Computed values

- Sc4Pt3Al16 (P4/mmm, no. 123): DFT (r2SCAN) Pt–Al nearest-neighbor distance 2.44 Å, nearest-neighbour Al–Al distance 2.58 Å, Sc–Al nearest-neighbor distance 2.93 Å
- KLiIBr (P3m1, no. 156): hybrid DFT (HSE06) calculated Eg (direct) 5.40 eV, calculated SOC-corrected band gap 5.10 eV, calculated minimum direct band gap with spin-orbit coupling 5.10 eV
- C13H11BrO5 (P-1, no. 2): r²SCAN+rVV10 mean Bader effective charge QB of C 0.39 e, mean Bader effective charge QB of H 0.09 e, mean Bader effective charge QB of O -1.18 e, mean Bader effective charge QB of Br -0.07 e
- Fe3Zn2 (P-1): DFT (r2SCAN) Fe 3d electron count per atom (filled states) 6.8, centroid of the occupied Fe 3d PDOS (EF = 0) -2.56 eV, Zn 3d electron count per atom (filled states) 10, centroid of the occupied Zn 3d PDOS (EF = 0) -7.59 eV
- CsVSe3 (C222_1, no. 20): r²SCAN+rVV10 resistivity–mean free path product along the worst axis 310 ×10⁻¹⁶ Ω m²
- GdYAgIn (F-43m, no. 216): DFT (r2SCAN) 5d-projected local density of states at the Fermi level per eV per gadolinium atom 0.73, 4f-projected local density of states at the Fermi level per eV per gadolinium atom 0.016, 4d-projected local density of states at the Fermi level per eV per yttrium atom 0.73, 4d-projected local density of states at the Fermi level per eV per silver atom 0.067, 5s-projected local density of states at the Fermi level per eV per indium atom 0.009, 5p-projected local density of states at the Fermi level per eV per indium atom 0.31
- BaRh2GaSn (I4mm, no. 107): DFT (r2SCAN) reflectivity (450 nm) 48 %, reflectivity (550 nm) 50 %, reflectivity (633 nm) 48 %, reflectivity (650 nm) 49 %
- NiPd4Cu (P4/mmm): DFT (r2SCAN) calculated density 11.1 g/cm^3